Crystal & Space group & Case & Method & Remark & Electron effective mass [m_e] \\
\hline
Sn3Pb2CaO9 & P4mm, No. 99 & - & optB88-vdW & - & 0.23 \\
AlGaN2 & P3m1 & -1.5% uniaxial strain along [1-100] & LDA & - & 0.25 \\
CuScF4 & R-3m, No. 166 & - & PBE & - & 0.62 \\
TiCaO3 & Pm-3m, No. 221 & on the lattice of CaZrO3 & GLLB-SC & doubtful & 0.91 \\